Relaxed structures from a DFT study of P on C's site at the threading edge (a-type) dislocation in SiC (P63mc)

They can include metastable forms and reference structures, such as a clean host or a free molecule. Learned potentials proposed many of the starting structures, and made any amorphous part.

The defect in the dipole's cell (C239PSi240, net moment 1 μB), relaxed in r2SCAN:
480
Lattice="13.9724 -16.1839 0.0157 16.7774 16.1839 -0.0009 0 0 10.0766" pbc="T T T"
Si 19.742 -5.739 0.017
Si 22.873 -5.722 0.016
Si 3.002 -3.276 0.005
Si 8.896 -3.328 0.01
Si 11.844 -3.196 0.009
Si 14.887 -3.147 0.009
Si 18.018 -3.054 0.011
Si 9.94 -0.52 0.007
Si 12.955 -0.445 0.007
Si 16.013 -0.388 0.012
Si 26.508 -0.399 0.02
Si 23.362 -0.278 0.024
Si 4.055 2.108 0.013
Si 7.654 2.102 0.024
Si 10.855 2.246 0.003
Si 9.014 4.919 0.002
Si 16.807 13.042 0.001
Si 13.742 13.079 -0.001
Si 4.797 -0.777 0.078
Si 7.101 -0.799 0.111
Si 19.133 -0.265 0.061
C 5.949 -3.479 1.849
C 19.749 2.54 1.832
C 22.632 2.511 1.843
C 14.854 -13.967 1.9
C 13.503 -11.274 1.898
C 16.635 -11.313 1.909
C 10.44 -11.243 1.888
C 9.002 -8.589 1.882
C 12.04 -8.601 1.893
C 15.116 -8.591 1.902
C 18.233 -8.562 1.908
C 21.331 -8.527 1.912
C 7.479 -6.011 1.876
C 10.498 -5.957 1.888
C 13.523 -5.905 1.897
C 16.606 -5.851 1.902
C 19.749 -5.712 1.914
C 22.877 -5.709 1.913
C 8.894 -3.356 1.886
C 3.014 -3.273 1.887
C 11.84 -3.221 1.897
C 14.869 -3.17 1.9
C 17.986 -3.068 1.908
C 24.603 -3.061 1.908
C 21.335 -2.828 1.888
C 4.663 -0.691 1.926
C 7.271 -0.748 1.942
C 1.831 -0.497 1.876
C 10.018 -0.538 1.886
C 12.953 -0.456 1.891
C 15.948 -0.403 1.897
C 26.539 -0.408 1.908
C 29.592 -0.445 1.9
C 23.474 -0.29 1.91
C 18.881 -0.184 1.875
C 4.119 2.092 1.897
C 7.519 2.063 1.906
C 10.784 2.221 1.895
C 13.887 2.296 1.884
C 25.521 2.324 1.879
C 28.528 2.254 1.893
C 16.864 2.383 1.865
C 5.826 4.819 1.895
C 8.982 4.896 1.902
C 12.107 4.981 1.892
C 15.166 5.03 1.881
C 24.208 5.038 1.874
C 18.168 5.089 1.869
C 21.188 5.123 1.872
C 22.723 7.644 1.875
C 10.464 7.692 1.895
C 13.564 7.7 1.887
C 16.614 7.708 1.88
C 19.651 7.683 1.875
C 21.195 10.209 1.873
C 18.173 10.323 1.881
C 12.049 10.397 1.889
C 15.134 10.374 1.885
C 16.812 13.027 1.887
C 13.758 13.063 1.889
Si 21.594 -0.831 2.357
Si 13.221 -14.86 2.527
Si 11.929 -12.157 2.525
Si 15.025 -12.184 2.524
Si 10.504 -9.485 2.524
Si 13.566 -9.493 2.527
Si 16.672 -9.494 2.528
Si 19.79 -9.503 2.527
Si 8.998 -6.856 2.523
Si 5.943 -6.824 2.52
Si 12.024 -6.834 2.525
Si 15.086 -6.79 2.527
Si 18.204 -6.71 2.53
Si 21.315 -6.658 2.531
Si 4.442 -4.257 2.515
Si 7.447 -4.295 2.516
Si 10.41 -4.206 2.523
Si 13.397 -4.12 2.526
Si 16.486 -4.044 2.528
Si 26.124 -3.997 2.533
Si 19.689 -3.82 2.533
Si 22.923 -3.845 2.529
Si 5.962 -1.782 2.512
Si 8.711 -1.608 2.524
Si 3.182 -1.513 2.533
Si 11.555 -1.435 2.522
Si 14.535 -1.38 2.521
Si 17.618 -1.281 2.521
Si 24.899 -1.286 2.529
Si 28.003 -1.345 2.531
Si 5.743 0.954 2.468
Si 9.296 1.189 2.506
Si 2.38 1.251 2.505
Si 12.445 1.321 2.514
Si 15.48 1.379 2.512
Si 26.941 1.364 2.526
Si 18.41 1.503 2.485
Si 23.963 1.473 2.507
Si 21.174 1.629 2.513
Si 4.218 3.911 2.501
Si 7.428 3.9 2.502
Si 10.599 4.025 2.511
Si 13.688 4.087 2.513
Si 16.71 4.143 2.507
Si 25.663 4.088 2.519
Si 19.695 4.247 2.509
Si 22.672 4.225 2.514
Si 8.928 6.735 2.517
Si 12.033 6.787 2.516
Si 15.103 6.803 2.515
Si 18.133 6.825 2.514
Si 21.181 6.836 2.518
Si 24.238 6.768 2.518
Si 19.661 9.406 2.518
Si 10.464 9.522 2.518
Si 13.581 9.486 2.517
Si 16.637 9.463 2.518
Si 15.251 12.145 2.518
Si 18.261 12.071 2.52
Si 17.061 14.802 2.516
C 5.948 -1.869 4.329
C 21.191 1.735 4.315
C 13.267 -14.866 4.427
C 11.95 -12.166 4.421
C 15.041 -12.189 4.425
C 10.511 -9.493 4.415
C 13.573 -9.501 4.422
C 16.674 -9.501 4.43
C 19.791 -9.519 4.437
C 9 -6.867 4.405
C 5.94 -6.831 4.4
C 12.022 -6.847 4.417
C 15.079 -6.799 4.427
C 18.197 -6.733 4.437
C 21.314 -6.678 4.44
C 4.435 -4.284 4.387
C 7.448 -4.326 4.392
C 10.405 -4.233 4.406
C 13.374 -4.136 4.421
C 16.462 -4.058 4.433
C 26.138 -3.999 4.435
C 19.666 -3.883 4.448
C 22.928 -3.883 4.447
C 8.739 -1.687 4.403
C 3.225 -1.534 4.407
C 11.517 -1.462 4.417
C 14.492 -1.404 4.417
C 28.049 -1.357 4.426
C 17.569 -1.315 4.415
C 24.935 -1.292 4.424
C 5.672 1.045 4.415
C 9.267 1.184 4.423
C 2.415 1.255 4.417
C 12.393 1.308 4.419
C 15.43 1.361 4.413
C 26.989 1.356 4.421
C 18.372 1.502 4.395
C 24.022 1.482 4.406
C 4.22 3.92 4.412
C 7.417 3.872 4.416
C 10.584 4.012 4.416
C 13.668 4.071 4.413
C 16.694 4.126 4.405
C 25.682 4.082 4.414
C 22.689 4.24 4.393
C 19.677 4.257 4.389
C 8.922 6.717 4.42
C 12.027 6.774 4.416
C 15.097 6.792 4.41
C 18.124 6.822 4.399
C 21.178 6.835 4.395
C 24.242 6.77 4.403
C 19.657 9.397 4.397
C 10.468 9.506 4.423
C 13.585 9.48 4.415
C 16.64 9.458 4.406
C 15.272 12.137 4.411
C 18.277 12.063 4.4
C 17.109 14.786 4.412
P 21.296 -0.822 4.56
Si 14.885 -13.973 5.048
Si 13.516 -11.282 5.045
Si 16.639 -11.32 5.041
Si 10.454 -11.249 5.045
Si 9.003 -8.595 5.043
Si 12.042 -8.61 5.045
Si 15.115 -8.599 5.046
Si 18.229 -8.582 5.048
Si 21.33 -8.547 5.05
Si 7.475 -6.029 5.042
Si 10.492 -5.974 5.044
Si 13.511 -5.916 5.046
Si 16.593 -5.861 5.05
Si 19.73 -5.761 5.049
Si 5.945 -3.524 5.047
Si 8.885 -3.414 5.049
Si 3.039 -3.288 5.035
Si 11.811 -3.238 5.044
Si 14.832 -3.18 5.045
Si 4.781 -0.709 5.002
Si 12.896 -0.472 5.048
Si 15.899 -0.41 5.043
Si 18.878 -0.182 5.037
Si 7.509 2.021 5.039
Si 4.117 2.106 5.022
Si 10.759 2.211 5.039
Si 28.565 2.246 5.05
Si 13.855 2.278 5.04
Si 16.843 2.358 5.043
Si 19.752 2.523 5.025
Si 22.634 2.507 5.026
Si 5.824 4.805 5.032
Si 8.973 4.869 5.029
Si 12.097 4.965 5.034
Si 15.157 5.013 5.035
Si 24.215 5.039 5.04
Si 18.158 5.083 5.033
Si 21.183 5.112 5.025
Si 22.719 7.636 5.037
Si 10.465 7.671 5.034
Si 13.564 7.69 5.035
Si 16.613 7.702 5.035
Si 19.648 7.675 5.034
Si 21.192 10.196 5.038
Si 18.182 10.316 5.035
Si 12.059 10.39 5.038
Si 15.147 10.368 5.036
Si 16.844 13.019 5.036
Si 13.789 13.059 5.037
Si 22.887 -5.744 5.052
Si 17.952 -3.078 5.055
Si 24.62 -3.06 5.058
Si 21.296 -3.04 5.104
Si 7.251 -1.008 5.095
Si 9.954 -0.557 5.065
Si 1.91 -0.506 5.057
Si 29.655 -0.452 5.055
Si 26.604 -0.405 5.052
Si 23.593 -0.202 5.085
Si 25.557 2.324 5.053
C 14.871 -13.967 6.943
C 13.509 -11.269 6.935
C 16.631 -11.309 6.937
C 10.448 -11.24 6.93
C 9.008 -8.574 6.922
C 12.041 -8.593 6.931
C 15.115 -8.589 6.938
C 18.232 -8.579 6.947
C 21.332 -8.544 6.949
C 7.481 -5.997 6.916
C 10.491 -5.943 6.925
C 13.515 -5.898 6.935
C 16.605 -5.854 6.945
C 5.947 -3.499 6.908
C 3.034 -3.283 6.904
C 8.863 -3.346 6.915
C 11.807 -3.216 6.928
C 14.848 -3.168 6.936
C 17.982 -3.081 6.949
C 5.125 -0.785 6.876
C 6.764 -0.807 6.89
C 2.034 -0.511 6.939
C 9.799 -0.544 6.943
C 12.863 -0.465 6.934
C 29.68 -0.451 6.942
C 15.901 -0.417 6.927
C 26.606 -0.413 6.94
C 18.922 -0.318 6.901
C 23.575 -0.315 6.939
C 4.112 2.113 6.926
C 7.588 2.092 6.937
C 10.799 2.232 6.935
C 13.881 2.291 6.93
C 25.535 2.315 6.935
C 28.551 2.251 6.938
C 16.877 2.351 6.924
C 19.757 2.564 6.891
C 22.643 2.552 6.89
C 5.833 4.798 6.934
C 8.998 4.904 6.925
C 12.114 4.987 6.926
C 15.171 5.027 6.922
C 18.166 5.107 6.91
C 24.216 5.063 6.917
C 21.187 5.17 6.894
C 10.469 7.689 6.93
C 13.568 7.705 6.926
C 16.615 7.72 6.918
C 19.647 7.705 6.91
C 22.725 7.67 6.912
C 21.193 10.22 6.911
C 18.178 10.334 6.914
C 12.049 10.402 6.931
C 15.143 10.384 6.924
C 16.842 13.031 6.92
C 13.774 13.068 6.926
C 19.741 -5.748 6.952
C 22.873 -5.727 6.954
C 24.593 -3.057 6.951
C 21.287 -2.901 6.991
Si 4.572 -2.495 7.546
Si 21.2 3.476 7.544
Si 16.527 -13.111 7.57
Si 13.365 -13.046 7.569
Si 11.996 -10.363 7.566
Si 15.086 -10.39 7.566
Si 18.23 -10.432 7.569
Si 8.971 -10.307 7.564
Si 7.489 -7.711 7.561
Si 10.522 -7.698 7.564
Si 13.566 -7.688 7.565
Si 16.658 -7.673 7.568
Si 19.771 -7.613 7.572
Si 22.875 -7.582 7.573
Si 5.952 -5.183 7.563
Si 8.958 -5.092 7.567
Si 11.963 -5.001 7.564
Si 15.015 -4.965 7.566
Si 18.121 -4.892 7.57
Si 24.483 -4.86 7.572
Si 21.299 -4.784 7.592
Si 7.334 -2.543 7.569
Si 10.239 -2.326 7.565
Si 13.248 -2.255 7.563
Si 16.315 -2.201 7.566
Si 26.254 -2.186 7.571
Si 19.479 -2.072 7.572
Si 23.072 -2.078 7.573
Si 3.754 0.34 7.567
Si 8.083 0.338 7.587
Si 0.562 0.446 7.561
Si 11.23 0.454 7.57
Si 14.292 0.51 7.566
Si 28.217 0.485 7.573
Si 17.296 0.584 7.565
Si 25.181 0.556 7.585
Si 20.109 0.877 7.55
Si 22.336 0.861 7.553
Si 5.844 2.928 7.57
Si 9.13 3.095 7.558
Si 12.286 3.193 7.559
Si 15.331 3.249 7.559
Si 27.087 3.184 7.57
Si 24.14 3.335 7.558
Si 18.264 3.374 7.551
Si 7.391 5.777 7.555
Si 10.525 5.866 7.555
Si 13.621 5.916 7.555
Si 16.649 5.966 7.555
Si 19.663 5.988 7.554
Si 22.718 5.957 7.557
Si 21.188 8.508 7.557
Si 12.021 8.6 7.556
Si 15.1 8.611 7.555
Si 18.142 8.589 7.554
Si 19.724 11.156 7.555
Si 13.631 11.287 7.556
Si 16.701 11.261 7.555
Si 18.419 13.9 7.555
Si 15.378 13.96 7.555
C 8.961 -10.303 9.445
C 7.492 -7.696 9.441
C 5.957 -5.152 9.434
C 8.975 -5.074 9.45
C 4.515 -2.481 9.428
C 7.392 -2.501 9.437
C 3.562 0.369 9.435
C 8.278 0.378 9.444
C 17.434 0.604 9.441
C 20.407 0.874 9.431
C 22.043 0.857 9.437
C 15.37 3.269 9.442
C 24.11 3.334 9.425
C 18.301 3.382 9.417
C 21.206 3.521 9.408
C 13.634 5.93 9.45
C 16.661 5.974 9.44
C 19.667 6.006 9.432
C 22.723 5.973 9.434
C 21.194 8.521 9.438
C 15.098 8.619 9.448
C 18.139 8.597 9.442
C 19.71 11.163 9.444
C 16.684 11.272 9.449
C 18.368 13.912 9.446
C 14.434 -15.724 9.46
C 16.497 -13.101 9.473
C 13.327 -13.036 9.463
C 11.984 -10.355 9.457
C 15.076 -10.382 9.467
C 18.231 -10.431 9.475
C 10.525 -7.69 9.452
C 13.569 -7.677 9.462
C 16.664 -7.665 9.469
C 19.772 -7.599 9.478
C 22.875 -7.571 9.478
C 11.98 -4.984 9.459
C 15.035 -4.951 9.464
C 18.138 -4.877 9.472
C 21.301 -4.772 9.49
C 24.47 -4.849 9.472
C 10.29 -2.301 9.454
C 13.3 -2.237 9.46
C 16.371 -2.185 9.467
C 26.204 -2.179 9.471
C 19.55 -2.064 9.482
C 23.017 -2.072 9.473
C 11.338 0.478 9.451
C 14.384 0.529 9.455
C 28.13 0.493 9.465
C 25.047 0.564 9.47
C 5.848 2.888 9.468
C 9.162 3.113 9.466
C 12.324 3.212 9.456
C 27.05 3.194 9.453
C 7.392 5.782 9.462
C 10.535 5.88 9.46
C 12.02 8.611 9.454
C 13.614 11.297 9.452
C 15.329 13.969 9.45
Si 14.822 -13.961 10.087
Si 13.489 -11.262 10.085
Si 16.616 -11.303 10.088
Si 10.428 -11.23 10.082
Si 9 -8.567 10.081
Si 12.037 -8.585 10.083
Si 15.112 -8.58 10.085
Si 18.232 -8.571 10.087
Si 21.332 -8.534 10.09
Si 7.481 -5.976 10.081
Si 10.5 -5.934 10.083
Si 13.528 -5.884 10.083
Si 16.616 -5.839 10.084
Si 5.947 -3.437 10.064
Si 24.566 -3.042 10.087
Si 21.291 -2.892 10.071
Si 1.902 -0.499 10.07
Si 29.597 -0.44 10.09
Si 13.94 2.306 10.075
Si 25.479 2.33 10.08
Si 28.5 2.26 10.085
Si 16.938 2.37 10.064
Si 22.581 2.541 10.064
Si 19.82 2.555 10.056
Si 5.834 4.798 10.072
Si 12.135 4.999 10.075
Si 15.192 5.039 10.072
Si 18.19 5.108 10.07
Si 24.195 5.059 10.075
Si 21.19 5.184 10.079
Si 10.475 7.698 10.074
Si 13.573 7.714 10.073
Si 16.621 7.723 10.074
Si 19.652 7.716 10.076
Si 22.728 7.679 10.077
Si 21.198 10.24 10.077
Si 18.169 10.337 10.076
Si 12.042 10.411 10.072
Si 15.133 10.39 10.074

The defect in the dipole's cell (C239PSi240, charge +2, net moment 1 μB), relaxed in r2SCAN:
480
Lattice="13.9724 -16.1839 0.0157 16.7774 16.1839 -0.0009 0 0 10.0766" pbc="T T T"
Si 16.617 -11.303 0.014
Si 18.229 -8.572 0.013
Si 21.332 -8.535 0.016
Si 19.736 -5.737 0.016
Si 22.883 -5.72 0.016
Si 3.005 -3.277 0.005
Si 8.894 -3.329 0.01
Si 11.839 -3.198 0.01
Si 14.878 -3.149 0.01
Si 9.935 -0.52 0.008
Si 12.945 -0.445 0.007
Si 15.995 -0.387 0.008
Si 26.524 -0.398 0.023
Si 29.608 -0.44 0.015
Si 19.118 -0.256 0.021
Si 23.379 -0.271 0.015
Si 4.057 2.108 0.015
Si 7.651 2.103 0.026
Si 10.848 2.247 0.005
Si 9.012 4.92 0.005
Si 10.478 7.7 0
Si 16.813 13.041 0.001
Si 13.753 13.078 0
Si 4.799 -0.778 0.079
Si 7.102 -0.8 0.112
C 5.951 -3.479 1.848
C 18.772 -0.136 1.826
C 19.742 2.544 1.829
C 22.621 2.495 1.838
C 14.858 -13.966 1.902
C 13.505 -11.273 1.899
C 16.637 -11.31 1.911
C 10.443 -11.243 1.887
C 9 -8.595 1.88
C 12.041 -8.602 1.893
C 15.117 -8.589 1.903
C 18.235 -8.557 1.91
C 21.331 -8.521 1.914
C 7.48 -6.014 1.874
C 10.498 -5.961 1.887
C 13.524 -5.905 1.897
C 16.607 -5.849 1.903
C 19.753 -5.7 1.916
C 22.876 -5.699 1.916
C 8.895 -3.358 1.886
C 3.017 -3.274 1.887
C 11.84 -3.222 1.898
C 14.87 -3.168 1.903
C 17.989 -3.063 1.912
C 24.607 -3.056 1.913
C 21.343 -2.805 1.905
C 4.667 -0.69 1.927
C 7.275 -0.747 1.943
C 1.836 -0.496 1.877
C 10.019 -0.538 1.887
C 12.951 -0.454 1.892
C 15.94 -0.395 1.895
C 26.55 -0.407 1.91
C 29.598 -0.444 1.901
C 23.501 -0.285 1.906
C 4.121 2.093 1.899
C 7.517 2.065 1.908
C 10.779 2.222 1.896
C 13.877 2.3 1.884
C 25.527 2.325 1.877
C 28.534 2.255 1.894
C 16.842 2.4 1.863
C 5.826 4.823 1.897
C 8.98 4.9 1.904
C 12.103 4.985 1.893
C 15.159 5.036 1.88
C 24.205 5.028 1.87
C 18.167 5.088 1.867
C 21.187 5.122 1.863
C 22.724 7.64 1.871
C 10.462 7.697 1.897
C 13.562 7.703 1.887
C 16.615 7.707 1.879
C 19.652 7.68 1.871
C 21.197 10.207 1.871
C 18.175 10.321 1.88
C 12.05 10.399 1.89
C 15.137 10.373 1.885
C 16.815 13.026 1.888
C 13.761 13.064 1.891
Si 21.69 -0.843 2.368
Si 21.156 1.595 2.433
Si 13.23 -14.859 2.529
Si 11.934 -12.155 2.526
Si 15.028 -12.183 2.526
Si 10.505 -9.485 2.523
Si 13.566 -9.493 2.528
Si 16.67 -9.494 2.529
Si 19.789 -9.504 2.529
Si 8.996 -6.859 2.522
Si 5.944 -6.825 2.518
Si 12.022 -6.836 2.526
Si 15.081 -6.792 2.528
Si 18.2 -6.71 2.527
Si 21.316 -6.66 2.528
Si 4.444 -4.258 2.514
Si 7.447 -4.298 2.515
Si 10.408 -4.21 2.524
Si 13.392 -4.122 2.527
Si 16.478 -4.05 2.529
Si 26.135 -3.998 2.533
Si 19.691 -3.817 2.524
Si 22.931 -3.842 2.519
Si 5.965 -1.782 2.513
Si 8.711 -1.612 2.525
Si 3.186 -1.514 2.534
Si 11.55 -1.437 2.523
Si 14.522 -1.382 2.522
Si 17.579 -1.295 2.524
Si 24.927 -1.283 2.528
Si 28.018 -1.345 2.532
Si 5.741 0.955 2.47
Si 9.287 1.187 2.508
Si 2.385 1.25 2.507
Si 12.432 1.323 2.515
Si 15.459 1.39 2.512
Si 26.954 1.368 2.525
Si 23.981 1.482 2.502
Si 18.373 1.55 2.486
Si 4.219 3.911 2.504
Si 7.426 3.9 2.504
Si 10.594 4.026 2.513
Si 13.681 4.093 2.514
Si 25.67 4.091 2.516
Si 16.698 4.16 2.506
Si 22.667 4.223 2.501
Si 19.696 4.258 2.498
Si 8.928 6.734 2.518
Si 12.033 6.789 2.517
Si 15.101 6.809 2.515
Si 18.135 6.827 2.511
Si 21.183 6.838 2.512
Si 24.236 6.764 2.514
Si 19.664 9.406 2.516
Si 10.47 9.524 2.515
Si 13.586 9.487 2.517
Si 16.641 9.463 2.517
Si 15.258 12.143 2.519
Si 18.265 12.07 2.52
Si 17.069 14.801 2.517
C 5.949 -1.871 4.329
C 21.2 1.542 4.323
C 13.275 -14.866 4.429
C 11.953 -12.165 4.421
C 15.044 -12.188 4.426
C 10.512 -9.494 4.413
C 13.574 -9.5 4.423
C 16.676 -9.498 4.431
C 19.791 -9.518 4.439
C 8.997 -6.875 4.404
C 5.94 -6.838 4.397
C 12.021 -6.849 4.416
C 15.079 -6.799 4.428
C 18.196 -6.727 4.436
C 21.315 -6.68 4.441
C 4.437 -4.288 4.386
C 7.447 -4.33 4.391
C 10.404 -4.238 4.406
C 13.372 -4.138 4.421
C 16.462 -4.06 4.434
C 26.138 -3.999 4.436
C 19.674 -3.859 4.445
C 22.913 -3.848 4.445
C 8.739 -1.692 4.403
C 3.228 -1.536 4.407
C 11.512 -1.465 4.417
C 14.483 -1.406 4.416
C 28.06 -1.359 4.427
C 17.557 -1.325 4.412
C 24.95 -1.294 4.424
C 5.675 1.048 4.417
C 9.262 1.183 4.425
C 2.42 1.254 4.419
C 12.386 1.309 4.42
C 15.421 1.367 4.413
C 26.998 1.358 4.422
C 18.356 1.508 4.394
C 24.043 1.491 4.403
C 4.221 3.921 4.414
C 7.416 3.873 4.418
C 10.581 4.013 4.417
C 13.664 4.075 4.413
C 16.691 4.13 4.403
C 25.685 4.084 4.411
C 19.697 4.216 4.38
C 22.67 4.204 4.382
C 8.922 6.718 4.422
C 12.025 6.779 4.417
C 15.096 6.794 4.409
C 18.132 6.807 4.396
C 21.178 6.823 4.39
C 24.235 6.754 4.399
C 19.659 9.391 4.394
C 10.467 9.516 4.422
C 13.586 9.481 4.415
C 16.644 9.451 4.405
C 15.275 12.133 4.411
C 18.28 12.059 4.4
C 17.116 14.783 4.412
P 21.314 -0.317 4.556
Si 13.521 -11.281 5.047
Si 16.642 -11.321 5.044
Si 10.461 -11.245 5.045
Si 9 -8.602 5.041
Si 12.042 -8.61 5.045
Si 15.114 -8.6 5.048
Si 7.474 -6.032 5.04
Si 10.489 -5.979 5.044
Si 13.507 -5.918 5.047
Si 5.945 -3.526 5.046
Si 8.883 -3.418 5.049
Si 3.043 -3.289 5.034
Si 11.805 -3.241 5.045
Si 14.823 -3.182 5.049
Si 4.783 -0.71 5.003
Si 7.5 2.017 5.04
Si 4.12 2.104 5.025
Si 10.749 2.211 5.041
Si 13.839 2.285 5.042
Si 16.82 2.375 5.046
Si 19.753 2.495 5.025
Si 22.645 2.487 5.021
Si 5.823 4.8 5.035
Si 8.97 4.865 5.031
Si 12.09 4.967 5.035
Si 15.151 5.02 5.035
Si 24.211 5.025 5.035
Si 18.165 5.07 5.029
Si 21.185 5.107 5.023
Si 22.718 7.632 5.034
Si 10.463 7.667 5.038
Si 13.564 7.692 5.037
Si 16.618 7.696 5.034
Si 19.651 7.672 5.032
Si 21.193 10.193 5.037
Si 18.186 10.314 5.034
Si 12.066 10.392 5.041
Si 15.153 10.364 5.037
Si 16.851 13.017 5.037
Si 13.801 13.059 5.039
Si 14.893 -13.972 5.051
Si 18.228 -8.59 5.052
Si 21.33 -8.562 5.054
Si 16.586 -5.864 5.053
Si 19.729 -5.8 5.06
Si 22.885 -5.776 5.063
Si 17.931 -3.08 5.066
Si 24.643 -3.051 5.069
Si 7.251 -1.015 5.098
Si 9.947 -0.558 5.067
Si 1.917 -0.507 5.059
Si 12.88 -0.469 5.051
Si 15.859 -0.396 5.05
Si 26.635 -0.398 5.059
Si 29.67 -0.45 5.058
Si 18.769 -0.162 5.083
Si 23.679 -0.176 5.118
Si 28.579 2.25 5.052
Si 25.581 2.337 5.055
Si 21.287 -3.239 5.176
C 14.877 -13.967 6.944
C 13.511 -11.269 6.936
C 16.633 -11.308 6.939
C 10.45 -11.24 6.929
C 9.005 -8.579 6.92
C 12.041 -8.594 6.931
C 15.115 -8.588 6.94
C 18.232 -8.578 6.949
C 7.481 -6 6.914
C 10.489 -5.946 6.925
C 13.514 -5.898 6.936
C 16.604 -5.853 6.947
C 5.948 -3.501 6.907
C 3.036 -3.285 6.903
C 8.862 -3.349 6.915
C 11.804 -3.218 6.928
C 14.844 -3.168 6.937
C 5.126 -0.786 6.877
C 6.763 -0.808 6.892
C 2.039 -0.511 6.94
C 9.795 -0.545 6.944
C 12.856 -0.465 6.935
C 29.689 -0.451 6.944
C 15.89 -0.415 6.929
C 26.62 -0.412 6.944
C 18.902 -0.313 6.917
C 4.116 2.113 6.929
C 7.585 2.093 6.938
C 10.794 2.233 6.936
C 13.875 2.294 6.931
C 25.542 2.315 6.935
C 28.557 2.252 6.939
C 16.871 2.355 6.924
C 22.639 2.538 6.88
C 19.763 2.551 6.883
C 5.834 4.799 6.936
C 8.996 4.906 6.927
C 12.111 4.989 6.927
C 15.169 5.028 6.921
C 18.17 5.1 6.905
C 24.212 5.054 6.91
C 21.188 5.164 6.888
C 10.468 7.691 6.932
C 13.568 7.706 6.926
C 16.618 7.716 6.916
C 19.649 7.701 6.906
C 22.724 7.666 6.909
C 21.194 10.218 6.909
C 18.181 10.331 6.913
C 12.051 10.403 6.933
C 15.146 10.381 6.924
C 16.847 13.029 6.92
C 13.781 13.067 6.927
C 21.332 -8.544 6.952
C 19.741 -5.747 6.955
C 22.874 -5.724 6.957
C 17.977 -3.08 6.951
C 24.6 -3.057 6.953
C 21.286 -2.847 6.969
C 23.603 -0.311 6.956
Si 4.574 -2.496 7.546
Si 18.262 3.374 7.545
Si 21.203 3.476 7.538
Si 16.532 -13.112 7.573
Si 13.373 -13.044 7.572
Si 12 -10.362 7.566
Si 15.088 -10.39 7.568
Si 18.23 -10.436 7.572
Si 8.972 -10.309 7.561
Si 7.489 -7.713 7.559
Si 10.521 -7.7 7.564
Si 13.565 -7.689 7.567
Si 16.655 -7.676 7.571
Si 19.769 -7.627 7.579
Si 5.953 -5.184 7.562
Si 8.956 -5.094 7.567
Si 11.958 -5.003 7.564
Si 15.009 -4.967 7.568
Si 18.112 -4.895 7.574
Si 24.494 -4.86 7.576
Si 21.3 -4.816 7.602
Si 7.333 -2.545 7.571
Si 10.234 -2.327 7.566
Si 13.238 -2.255 7.565
Si 16.299 -2.199 7.57
Si 26.273 -2.184 7.576
Si 19.454 -2.063 7.571
Si 23.104 -2.065 7.575
Si 3.759 0.339 7.569
Si 8.079 0.338 7.588
Si 0.572 0.447 7.564
Si 11.22 0.455 7.572
Si 14.273 0.516 7.568
Si 28.235 0.488 7.577
Si 17.267 0.598 7.572
Si 25.21 0.565 7.596
Si 20.109 0.874 7.553
Si 22.347 0.853 7.557
Si 5.843 2.925 7.573
Si 9.124 3.094 7.56
Si 12.276 3.196 7.561
Si 27.098 3.188 7.572
Si 15.319 3.256 7.56
Si 24.144 3.332 7.552
Si 7.389 5.771 7.559
Si 10.521 5.864 7.557
Si 13.617 5.919 7.556
Si 16.65 5.966 7.552
Si 19.664 5.989 7.55
Si 22.72 5.957 7.553
Si 21.189 8.508 7.555
Si 8.904 8.59 7.563
Si 12.024 8.6 7.558
Si 15.103 8.609 7.555
Si 18.145 8.588 7.553
Si 19.726 11.155 7.554
Si 13.639 11.286 7.557
Si 16.706 11.26 7.555
Si 18.424 13.899 7.556
Si 15.389 13.961 7.557
C 8.96 -10.307 9.442
C 7.492 -7.698 9.439
C 5.958 -5.154 9.433
C 8.975 -5.076 9.449
C 4.516 -2.481 9.428
C 7.393 -2.501 9.437
C 3.566 0.37 9.437
C 8.278 0.38 9.445
C 17.42 0.609 9.442
C 20.408 0.877 9.429
C 22.046 0.856 9.434
C 15.362 3.272 9.442
C 24.111 3.329 9.42
C 18.298 3.379 9.411
C 21.206 3.52 9.402
C 13.631 5.931 9.45
C 16.661 5.972 9.437
C 19.667 6.004 9.428
C 22.724 5.97 9.429
C 21.195 8.518 9.435
C 15.099 8.618 9.447
C 18.14 8.596 9.44
C 19.712 11.161 9.443
C 16.687 11.271 9.448
C 18.371 13.912 9.447
C 14.439 -15.723 9.462
C 16.501 -13.099 9.475
C 13.332 -13.035 9.465
C 11.986 -10.355 9.457
C 15.078 -10.38 9.469
C 18.232 -10.427 9.478
C 10.524 -7.692 9.451
C 13.569 -7.677 9.463
C 16.664 -7.663 9.471
C 19.773 -7.592 9.482
C 22.874 -7.564 9.481
C 11.979 -4.985 9.459
C 15.034 -4.95 9.466
C 18.136 -4.872 9.473
C 21.302 -4.75 9.493
C 24.473 -4.846 9.474
C 10.29 -2.301 9.455
C 13.298 -2.236 9.461
C 16.368 -2.182 9.47
C 26.21 -2.177 9.474
C 19.547 -2.056 9.479
C 23.022 -2.066 9.471
C 11.335 0.479 9.453
C 14.377 0.531 9.456
C 28.138 0.494 9.467
C 25.058 0.566 9.475
C 5.849 2.891 9.471
C 9.16 3.116 9.468
C 12.319 3.214 9.457
C 27.055 3.194 9.453
C 7.392 5.787 9.465
C 10.533 5.884 9.461
C 12.02 8.613 9.455
C 13.617 11.297 9.453
C 15.333 13.97 9.452
Si 19.816 2.565 10.044
Si 14.827 -13.96 10.089
Si 13.492 -11.261 10.087
Si 10.432 -11.228 10.081
Si 8.999 -8.568 10.079
Si 12.036 -8.585 10.083
Si 15.11 -8.581 10.086
Si 7.481 -5.977 10.079
Si 10.497 -5.937 10.082
Si 13.523 -5.886 10.084
Si 16.608 -5.842 10.084
Si 5.948 -3.437 10.064
Si 18.009 -3.055 10.085
Si 24.579 -3.042 10.087
Si 21.298 -2.87 10.069
Si 1.908 -0.499 10.071
Si 13.928 2.311 10.075
Si 25.489 2.336 10.078
Si 28.509 2.263 10.087
Si 16.924 2.382 10.061
Si 22.585 2.545 10.051
Si 5.833 4.798 10.075
Si 12.131 5.002 10.077
Si 15.188 5.046 10.071
Si 18.189 5.113 10.065
Si 24.197 5.059 10.07
Si 21.191 5.189 10.07
Si 13.575 7.715 10.073
Si 16.623 7.724 10.072
Si 19.654 7.718 10.072
Si 22.729 7.68 10.073
Si 21.199 10.24 10.075
Si 18.173 10.337 10.075
Si 12.051 10.41 10.073
Si 15.139 10.39 10.074
